Simulation summary

Compound	Symmetry	Case	Functional	Result	expt.
HfMo2N3	P-6m2	-	PET-MAD-S 1.6 (machine-learned potential)	atomic volume 10.6 Å³ per atom	-
trigonal Ge2Sb2Te5	-	+1% axial strain in the [1-100] direction	rev-vdW-DF2	lattice parameter a 4.308 Å; unit-cell parameter c 17.05 Å; mass density 6.260 g/cc; average nearest-neighbor distance 3.003 Å; minimum first-shell distance around Ge 2.987 Å; maximum distance from Ge to its first-shell neighbors 3.020 Å	unstrained Ge2Sb2Te5 (HCP, P-3m1): a = 4.22, c = 17.17 Å; unstrained Ge2Sb2Te5 (trigonal, P-3m1): density 6.35 g/cm³ (single crystal, X-ray density)
MgCd2Te3	Imm2	-	SCAN	electron effective mass m* 0.12 m_0	-
ScAlN2	P3m1	-	PBE	atomic volume 12.6 Å³ per atom	-